Ta4Mo (I4/mmm)
functional: HSEsol
calculated bandgap: 0.00 eV

Mg2Cd3S2Te3 (I-4m2)
functional: r2SCAN
calculated bandgap: 1.71 eV

Zn4Hg4SeSTe6 (Cm)
functional: HSE06
calculated bandgap: 0.29 eV

TiGaAl (I41/amd), (001) slab, 18.0 Å thick film
functional: HSE06
calculated bandgap: 0.00 eV

Fe2PtNi (I-4m2), (100) slab, 3.7 Å thick film
functional: HSE06
calculated bandgap: 0.00 eV

PBr5 (Pbcm), (010) surface, 8.8 Å film
functional: HSE06
calculated bandgap: 2.74 eV

Mg4La5Al (P4/mmm), (110) surface, 10.9 Å film
functional: HSE06
calculated bandgap: 0.00 eV

FrPbBi (Imm2), (100) surface, 10.3 Å film
functional: HSE06
calculated bandgap: 0.91 eV

MnFeAl4 (P4/mmm), (101) slab, 5.6 Å thick film
functional: HSE06
calculated bandgap: 0.00 eV

WPd8 (I4/mmm), (100) surface, 8.2 Å film
functional: r2SCAN
calculated bandgap: 0.00 eV

TiTa2NbC4 (I-4m2)
functional: HSE12s
calculated bandgap: 0.00 eV

ZrTaSi (I4/mmm), (001) slab, 7.3 Å thick film
functional: HSE06
calculated bandgap: 0.00 eV